Task: estimate the r2SCAN+rVV10 result for a single Cu adatom at a B step (with a triangular microfacet) of Mg(0001) (remark: this method missed its lab check on metal adatoms; one such structure, met by chance).
Answer: adsorption energy from the free atom, once it has entered or rearranged the surface -3.698 eV

Task: estimate the r2SCAN+rVV10//rev-vdW-DF2 result for the reaction SiH3CH3* → SiH2CH3* + H* on Si-terminated MnP-type RhSi(011) (axes b < a < c) precovered with 8.8 CH3 per nm² (surface cell area 1.58 nm²) (remark: the same calculation in rev-vdW-DF2 missed its lab check on clean surfaces' barriers; the layer rearranges into a lower form than its reference; the layer has a lower arrangement that the search missed; the barrier may be too high, as the path starts above the reactants' lowest state; counts from the reactant's rearranged layer; the top may be too high, as its layer is in a higher form than the reactant's; the search may have missed a lower arrangement of the layer).
Answer: activation barrier from the adsorbed reactant 1.21 eV

Task: estimate the r2SCAN on HSE06 geometries result for the complex formed by a Se substitutional and a F interstitial defect in Si-I (charge 0, spin 1/2, about Cs symmetry, nucleus: Si with 1 F at 1.62 Å and 3 Si at 2.32 to 2.33 Å, 4.44 Å from the atom with the most spin) (remark: probably depends on the cell's size; sensitive to the k-mesh; the isotropic part lacks core polarization).
Answer: isotropic ²⁹Si hyperfine coupling a -17.9 MHz and axial ²⁹Si hyperfine coupling b (A∥ = a + 2b) -1.54 MHz

Task: estimate the LAK on r2SCAN geometries result for an O atom (bonded to 1 Ga and 2 Zn; to 1 In, 1 Ga and 2 Zn without the defect; 3.29 Å from the defect) at two interstitial H from a split H2 (charge 0; as one H on metal and a hydroxyl; the metals nearest to either H are Zn at 1.6 Å, Ga at 2.5 Å, Zn at 2.5 Å, Ga at 3.2 Å and In at 3.7 Å) in amorphous InGaZnO4 of low density (4.75 g/cm³) (remark: such values missed their lab check; a learned potential made the glass).
Answer: quadrupole coupling C_Q of ¹⁷O 3.38 MHz

Task: estimate the HSE06 ΔSCF on r2SCAN geometries result for an O atom (neighbours Zn at 1.90 Å (which has 4 O), Zn at 1.91 Å (4 O), Zn at 1.92 Å (4 O); 2.16 Å from the defect) at an O vacancy (charge 0; the missing O was bonded to 2 In and 2 Zn; nearest metals Zn at 2.1 Å, Zn at 2.2 Å, In at 2.3 Å, In at 2.6 Å and Zn at 3.3 Å) in amorphous InZnO_x (In/Zn = 1/2) (remark: not checked against measurements; a learned potential made the glass).
Answer: core-level O 1s binding-energy shift (relative to its element's mean in the defect-free film) -0.59 eV

Task: estimate the r2SCAN+rVV10 result for a surface Rh atom (bonded to 9 Rh, and to C of the adsorbate; 0.1 Å above the adsorbate-free surface's top heavy atom) beside the adsorbed product of the step Me* → CH2* + H* (earlier: Me is adsorbed alone) on pristine rhodium (111) substrate (surface concentration Γ = 1.01 nm⁻²) (remark: the product may have lower forms).
Answer: shortest bond length Rh-Rh 2.66 Å, longest bond length Rh-Rh 2.74 Å and bond length Rh-C (to the adsorbate) 2.01 Å

Q: What does PBE0-D3(BJ)/SMD//B3LYP-D4 give for wet-etch cleavage of the Hf–O bond of Hf(OH)3–OZr(OH)3 (doped/mixed HfO2 cluster model) by OH⁻(aq) (1 M etchant, +3 explicit H2O, hydrolytic cleavage) (remark: this method missed its lab check; the metal has fewer neighbors than in many solids, so may react far more easily than its film; the metal may hold too few waters; ωB97M-V's barriers on metals are below measured ones; forms with a further bridge, which can be much lower, were left out)?
A: The Gibbs energy barrier at 25 °C (largest rise from the reactants or any minimum reached first) is 53.9 kJ/mol and the log10 of the Eyring rate per bond in s⁻¹ (25 °C, 1 mol/L of etchant) is 3.4.

Q: What does HISS give for substitutional Al on the Si site with added H near the SiO2/4H-SiC{0001} interface (3.2 Å deep in 4H-SiC, interface 1, Si-face (0001) 4H-SiC/SiO2) (remark: one site in one model; not checked against measurements)?
A: The passivation reaction energy (negative if exothermic) exchanging atoms with H2 molecules (Fermi level at mid-gap of 4H-SiC) is 0.62 eV.

Task: estimate the PBE0-D3(BJ)//ωB97X-D3(BJ) result for the gas-phase reaction Hf(MeCp)2(CH3)2 + Si(OH)(NH2)3 → Hf(OSi(NH2)3)(MeCp)2(CH3) + CH4 (second reactant: a molecular model of a silanol on nitride; surface modeled: silicon nitride) (remark: not checked against measurements).
Answer: reaction enthalpy at 298 K -195.0 kJ/mol

Task: estimate the RPBE//rev-vdW-DF2 result for the reaction N2H4* → NH2NH* + H* on Ru(10-15) precovered with 2.4 Me-amd per nm² (1.69 nm² cell, Me-amd: N,N'-dimethylacetamidinate) (remark: the barrier may be too high, as the path starts above the reactants' lowest state; the clean surface's cell may differ in width).
Answer: energy of the transition state less that on the clean surface, both relative to the gas 1.18 eV

Q: What does ωB97M-V/SMD//B3LYP-D4 give for the aqueous cleavage of the Si-O bond of SiF-O at a corner of the prism Si6O9, on the edge between its two triangles, whose other corners bear H (a cluster model of SiO2) by water (3 additional explicit water molecules, pure water, associative mechanism) (remark: this method missed its lab check)?
A: The Gibbs energy of the third intermediate relative to the separated reactants (adduct, 25 °C) is 57.8 kJ/mol, the Gibbs energy of the fourth transition state relative to the separated reactants (Si-O breaks, 25 °C) is 59.6 kJ/mol and the Gibbs energy of the product complex relative to the separated reactants (25 °C) is 12.0 kJ/mol.

Q: What does HSE06 on r2SCAN geometries give for an O atom (bonded to 3 In; 3.64 Å from the defect) at interstitial H (charge +1; as a hydroxyl; nearest metals In at 2.5 Å, In at 2.7 Å, In at 2.9 Å, In at 3.2 Å and In at 3.3 Å) in amorphous InGaO_x (In/Ga = 3/1) (remark: such values missed their lab check; a learned potential made the glass)?
A: The quadrupole coupling C_Q of ¹⁷O is 5.31 MHz.

Q: What does PBEsol on r2SCAN+rVV10 geometries give for Ba-site-substituted BaTiO3 in the perovskite structure (1 Pb per 8 f.u.) (R3m, cell relaxed at zero pressure, pseudocubic frame with a ≤ b ≤ c) (remark: this method missed its lab check)?
A: The optical permittivity along a is 6.12, the optical permittivity along b is 6.12 and the optical permittivity along c is 6.12.

Q: What does PBEsol ΔSCF on r2SCAN+rVV10 geometries give for a surface Mo atom (bonded to 10 Mo, and to W of the adsorbate; level with the adsorbate-free surface's top heavy atom) beside reacted W(NtBu)2(NMe2)2 (split into C10H24N3W (on Mo) and C2H6N (on Mo)) on bare Mo(110) (coverage 0.65 per nm²) (remark: its lab check passed, but had no case like this; other products may be lower)?
A: The core-level Mo 3d5/2 binding energy (from the Fermi level, calibrated to one measured line) is 227.58 eV and the core-level Mo 3d5/2 binding-energy shift (relative to the substrate's own line) is -0.31 eV.

Q: What does LDA on r2SCAN+rVV10 geometries give for an orthorhombic (Pca2_1) Hf0.5Zr0.5O2(001) ferroelectric capacitor with O-terminated IrO2(100) electrodes at zero bias (8 cation planes thick, ordered alloy, rutile IrO2 strained to fit the film, abrupt single-domain model, polarization counted from cubic fluorite, with 1/2 O removed and 1/2 F added for each outermost cation at its top interface, polarized away from the top interface) (remark: not checked against measurements)?
A: The out-of-plane electric field in the film (negative if it opposes the polarization) is -6.3 MV/cm.

Task: estimate the HSE06 on r2SCAN geometries result for a Ga atom (with a share of the trapped electrons; neighbours O at 1.83, 1.94 and 1.94 Å; nearest metal Ga at 2.41 Å; 3.44 Å from the defect) at interstitial H (charge -1; as a hydroxyl; nearest metals Ga at 2.3 Å, Zn at 2.6 Å, Zn at 2.7 Å, Ga at 2.7 Å and Ga at 3.4 Å) in amorphous GaZnO_x (Ga/Zn = 1/5) (remark: such values missed their lab check; a learned potential made the glass; metals trap two of the electrons, and in HSE06 such forms are almost never as stable as charge +1).
Answer: quadrupole coupling C_Q of ⁷¹Ga 29.2 MHz and field-gradient asymmetry η 0.53

Task: estimate the HSE06 ΔSCF on r2SCAN+rVV10 geometries result for a surface O atom (bonded to 2 Ga, and to Zn of the adsorbate; 2.0 Å below the adsorbate-free surface's top heavy atom) beside the adsorbed product of the step O-ZnEt* + H2O → O-Zn(OH)* + C2H6 (earlier: ZnEt2 binds at O-H and loses Et as C2H6) on hydroxylated (010) surface of β-Ga2O3 with OH densities of 5.8 nm⁻² (terminal) and 5.8 nm⁻² (bridging) (surface concentration Γ = 0.73 nm⁻²) (remark: its lab check passed, but had no case like this; the product may have lower forms).
Answer: core-level O 1s binding energy (from the vacuum level of the adsorbate-free surface, calibrated to one measured line) 535.25 eV and core-level O 1s binding-energy shift (relative to the substrate's own line) -0.50 eV

Q: What does r2SCAN+rVV10 give for aniline adsorbed on α-cristobalite SiO2(101) with 4.9 NH2 per nm² (adsorbed as the whole molecule, 0.61 per square nanometre) (remark: the surface is metastable, as it has a lower form)?
A: The shortest hydrogen bond (N-H···O, from the adsorbate's H to the acceptor) is 2.17 Å.

Task: estimate the HSE06 result for an Ag interstitial defect in tetragonal BaTiO3 (remark: the perfect host is probably unstable at 0 K).
Answer: distance from the Ag atom to its nearest neighbour, O (charge +3) 1.96 Å, distance from the Ag atom to its nearest neighbour, O (charge +2) 2.08 Å and distance from the Ag atom to its nearest neighbour, O (charge +1) 2.17 Å

Task: estimate the r2SCAN+rVV10//rev-vdW-DF2 result for the reaction SiF3CH3* → CH3* + SiF3* on Pt(111) (remark: not checked against measurements).
Answer: reaction energy (each species adsorbed separately) -1.01 eV

Task: estimate the ωB97M-V//ωB97X-D3(BJ) result for gaseous TaCl3(OiPr)2 (name: trichlorodiisopropoxotantalum).
Answer: change in the cation's energy on relaxing from the neutral's geometry -1.20 eV and change in the anion's energy on relaxing from the neutral's geometry -0.44 eV

Q: What does DD-PBE0 on HSE06 geometries give for Se at the O position in monoclinic ZrO2 (charge -1, spin 1/2, on the O site with 3 Zr at a mean 2.09 Å, about C1 symmetry, nucleus: Se with 4 Zr at 2.48 to 2.96 Å and 3 O at 2.68 to 2.79 Å, part of the defect, 2.49 Å from the atom with the most spin) (remark: the isotropic part lacks core polarization)?
A: The isotropic ⁷⁷Se hyperfine coupling a is -21.2 MHz and the axial ⁷⁷Se hyperfine coupling b (A∥ = a + 2b) is -1.56 MHz.

Task: estimate the RPBE-D3//r2SCAN+rVV10 result for EtSH adsorbed on bare diamond(100), with symmetric dimers (2×1) (adsorbed as the whole molecule, 0.99 per square nanometre) (remark: the same calculation in r2SCAN+rVV10 missed its lab check; at best metastable, as a reacted form is lower in r2SCAN+rVV10).
Answer: adsorption energy (negative if bound) -0.43 eV

Q: What does r2SCAN+rVV10 give for a surface Al atom (bonded to 3 N, and to N of the adsorbate; 0.1 Å above the adsorbate-free surface's top heavy atom; one of 2 alike) beside intact adsorbed Hf(NEtMe)4 on AlN(10-10) (clean surface) (surface concentration Γ = 0.59 nm⁻²) (remark: partly dissociated, with a bond stretched by over 18%; at best metastable, as a reacted form is lower)?
A: The shortest bond length Al-N is 1.80 Å, the longest bond length Al-N is 1.90 Å and the bond length Al-N (to the adsorbate) is 1.97 Å.

Q: What does transition-state theory on r2SCAN+rVV10 give for the ligand transfer F* + SiHCl(CH3)2 → Cl* + SiHF(CH3)2, which hands Cl to a top Hf atom (originally bonded to 6 F) on HfOF2 in the amorphous phase (1.39 nm² surface cell) (remark: this method missed its lab check on barriers; a higher saddle may lie on the way; one site of one small amorphous model; the barrier may be largely the molecule's release from another site)?
A: The log10 of the rate of crossing the barrier in s⁻¹ (from the gas at 1 Torr, per free site, 150 °C) is -1.3, the log10 of the rate of crossing the barrier in s⁻¹ (from the gas at 1 Torr, per free site, 250 °C) is -1.0, the log10 of the rate of crossing the barrier in s⁻¹ (from the gas at 1 Torr, per free site, 350 °C) is -0.8, the log10 of the rate constant of crossing the barrier in s⁻¹ (from the adsorbed state, 150 °C) is -0.2, the log10 of the rate constant of crossing the barrier in s⁻¹ (from the adsorbed state, 250 °C) is 2.2 and the log10 of the rate constant of crossing the barrier in s⁻¹ (from the adsorbed state, 350 °C) is 3.7.

Q: What does DD-PBE0 give for fluorine interstitial (F_i) in a-In-Ga-Zn-O with In:Ga:Zn = 10:1:1 (remark: a learned potential made the glass; not checked against measurements; a lower hop is often missed; one hop doesn't show how mobile it is; the sites that gave a value needn't be typical)?
A: The standard deviation over sites of the lowest single-hop barrier (charge -1, F moves to another place) is 0.51 eV.

Q: What does rev-vdW-DF2 give for SiH3SiHSiH3/(CH3)3CN-covered tetragonal MoSi2(112) (Si-terminated, 2.4 (CH3)3CN/nm²) (surface cell area 1.65 nm²) (remark: this method missed its lab check on clean surfaces; the layer rearranges into a higher form than its reference, and a lower one may exist; the clean surface's cell may differ in width)?
A: The change in adsorption energy from the clean surface (positive if weaker) is 0.61 eV.

Task: estimate the r2SCAN result for wurtzite ZnO doped with Ga (12.5% of cation sites), charge-compensated by cation vacancies (6.25% of cation sites) (zero stress, single Zn39Ga6O48 SQS, homogeneous polarization switching via the nonpolar h-BN-like phase) (remark: the same calculation in r2SCAN+rVV10 missed its lab check; real films switch at far lower fields).
Answer: intrinsic coercive field from the path's steepest slope (forward) 14.3 MV/cm and intrinsic coercive field from the path's steepest slope (backward) 12.3 MV/cm

Task: estimate the r2SCAN+rVV10//rev-vdW-DF2 result for CH3CH(CH3)CH3/RuAl(110) with mixed Al/Ru termination (remark: the same calculation in rev-vdW-DF2 missed its lab check; the slab's lower magnetic state isn't used).
Answer: adsorption energy (negative if bound) -0.65 eV and formation energy (against CH4(g) and H2(g)) 1.50 eV

Task: estimate the RPBE//r2SCAN+rVV10 result for the reaction Sc* + 3 F* + 2 H(Me2amd)(g) → Sc vacancy + ScF(Me2amd)2(g) + 2 HF(g) (Me2amd = N,N'-dimethylacetamidinate) at a top Sc atom (originally bonded to 6 F) on ScF3(100) at its sixfold site (1.62 nm² cell) (remark: r2SCAN+rVV10 missed its lab check on which materials etch; includes a rearrangement of the surface; the vacancy's form may be peculiar to r2SCAN+rVV10).
Answer: overall reaction energy per atom removed 5.04 eV

Q: What does HSE06 on r2SCAN geometries give for an O atom (bonded to 1 In, 1 Ga and 1 Zn; 2.82 Å from the defect) at an O vacancy holding one H (charge -1; as H on metal; the missing O was bonded to 1 In, 1 Ga and 2 Zn; nearest metals Zn at 1.9 Å, Zn at 2.0 Å, Ga at 2.0 Å, In at 2.2 Å and Zn at 2.8 Å) in amorphous In-Ga-Zn oxide (In:Ga:Zn = 1:3:6) (remark: such values missed their lab check; a learned potential made the glass; it may ionize in a larger cell; metals trap two of the electrons, and in HSE06 such forms are almost never as stable as charge +1)?
A: The quadrupole coupling C_Q of ¹⁷O is 3.11 MHz.

Q: What does HSE06-D3(BJ)//r2SCAN+rVV10 give for the etch step *AlF2 + *O + HF(g) + H2O(g) → *AlF2-F + *O-H + H2O(g) (HF splitting its H-F bond over AlF2 and O, with H2O as the proton's relay) on fluorinated α-Al2O3(0001), with 5.1 terminal F and 5.1 bridging F per nm² (1.37 nm² cell) (remark: not checked against measurements; other bonds change too; the product isn't quite the equation's)?
A: The reaction energy (from the separated reactants to the separated products) is -0.27 eV and the reaction energy (from the separated reactants to the adsorbed products, before desorption) is -1.36 eV.